Calculated properties

Calculations on the InSc2N3 (100) surface (C2/m) (film thickness 9.5 Å) with GGA-PBE yield an E_vac − E_CBM of 3.71 eV.
Calculations on the ZnBa2O3 (001) surface (C2/c) (film thickness 6.2 Å) with LDA yield an E_vac − E_CBM of 1.42 eV.
With LDA, we obtain for the tetragonal γ-lithium metaaluminate (001) surface (film thickness 7.8 Å) an E_vac − E_CBM of 2.88 eV.
Calculations on the (010) face of TiSiO4 (titanium orthosilicate) (Cmmm) (film thickness 9.4 Å) with GGA-PBE yield an E_vac − E_CBM of 6.82 eV.
With GGA-PBEsol, we obtain for the AuAsTe2 (11-20) surface (P3m1) (film thickness 7.0 Å) an E_vac − E_CBM of 4.48 eV.
With HSE06@PBE, we obtain for the AlInAsSb (110) surface (P222_1) (film thickness 13.1 Å) an E_vac − E_CBM of 3.86 eV.
With LAK, we obtain for the (110) face of TaP (tantalum monophosphide) (I4_1md) (film thickness 5.9 Å) an E_vac − E_CBM of 3.83 eV.
With GGA-PBE, we obtain for the Al2YN3 (110) surface (Cmc2_1) (film thickness 15.0 Å) an E_vac − E_CBM of 1.50 eV.
Calculations on the (111) surface of C (Fd-3m) (4.1 Å film, hydrogen-capped) with r²SCAN yield an E_vac − E_CBM of 0.65 eV.
Calculations on the (100) face of Na3VO4 (trisodium vanadate) (I-42m) (film thickness 10.0 Å) with GGA-PBEsol yield an E_vac − E_CBM of 2.53 eV.
Calculations on the BaSeS3 (001) surface (P2_1/m) (film thickness 13.6 Å) with GGA-PBEsol yield an E_vac − E_CBM of 3.92 eV.
Calculations on the Si3GeSn2 (100) surface (I-4m2) (6.2-Å-thick slab passivated with hydrogen) with PW91 yield an E_vac − E_CBM of 3.52 eV.
Calculations on the epsilon-indium sulphide (0001) surface (film thickness 6.0 Å) with LDA yield an E_vac − E_CBM of 5.07 eV.
With LDA, we obtain for the Al3NPAs (11-20) surface (P3m1) (film thickness 7.3 Å) an E_vac − E_CBM of 4.25 eV.
With HSE06@PBE, we obtain for the ZnCdTe2 (11-20) surface (P3m1) (film thickness 4.4 Å) an E_vac − E_CBM of 2.92 eV.
With r2SCAN+rVV10, we obtain for an ultrathin sheet of rhombohedral bismuth triselenide (R-3m) (2L) an E_vac − E_CBM of 5.06 eV.
Calculations on the (101) face of Bi2O2Se (bismuth oxyselenide) (I4/mmm) (film thickness 3.7 Å) with PBE+D3(BJ) yield an E_vac − E_CBM of 3.31 eV.
Calculations on an ultrathin sheet of SnF4 (tin tetrafluoride) (I4/mmm) (4L) with HSE06@PBE yield an E_vac − E_CBM of 6.78 eV.
Calculations on an ultrathin sheet of InSbTe3 (R3m) (1L nanosheet) with optB88-vdW (remark: doubtful) yield an E_vac − E_CBM of 4.66 eV.
Calculations on an ultrathin sheet of GaSe (gallium(II) selenide) with HSE06@PBE yield an E_vac − E_CBM of 3.37 eV.
Calculations on the (100) face of LiGaS2 (lithium gallium sulfide) (Pmn2_1) (film thickness 9.5 Å) with HSE06@PBE yield an E_vac − E_CBM of 3.34 eV.
With PBE+rVV10L, we obtain for the Zn2CdS3 (100) surface (I-4m2) (film thickness 7.9 Å) an E_vac − E_CBM of 4.06 eV.
With PBE+D3, we obtain for a (110)-oriented film of ZnSnSb2 (zinc tin antimonide) (≈9-Å-thick layer) an E_vac − E_CBM of 4.42 eV.
With GGA-PBEsol, we obtain for the (100) face of SiO2 (silicon dioxide) (Pna2_1) (film thickness 5.1 Å) an E_vac − E_CBM of 2.75 eV. Experiment gives SiO2 (amorphous) an electron affinity of 0.9 eV (300 K, approximate).
With HSE, we obtain for the (110) surface of zinc-blende CuCl (F-43m) (9.4 Å film) an E_vac − E_CBM of 3.68 eV.
Calculations on an ultrathin sheet of SnO (stannous oxide) (Pmn2_1) (4L) with LDA yield an E_vac − E_CBM of 3.66 eV. In experiments on SnO (P4/nmm), the electron affinity is 3.8 eV (printed film about 4 nm thick, UPS).
With GGA-PBE, we obtain for the Zn4MgTe5 (11-20) surface (R3m) (film thickness 4.4 Å) an E_vac − E_CBM of 3.09 eV.
Calculations on the zinc-blende indium(III) nitride (110) surface (film thickness 3.6 Å) with GGA-PBE yield an E_vac − E_CBM of 4.30 eV. Experimentally, InN (P63mc) has an electron affinity of 5.8 eV (approximate).
With rVV10, we obtain for a sheet of SnZnSSe (R3m) (1 layer) (remark: doubtful) an E_vac − E_CBM of 4.03 eV.
Calculations on the WZ indium(III) phosphide (10-10) surface (film thickness 10.9 Å) with HSE03 yield an E_vac − E_CBM of 3.93 eV. Experiment gives InP (cubic, F-43m) an electron affinity of 4.4 eV.
With HSE, we obtain for a (11-20)-oriented film of MgSiAs2 (magnesium silicon arsenide) (thickness ≈ 10 Å, indices referred to the ordered cell, Sb substituted for the outermost As) an E_vac − E_CBM of 4.17 eV.
With rSCAN, we obtain for the Al4P3As (010) surface (Cm) (film thickness 3.9 Å) an E_vac − E_CBM of 3.77 eV.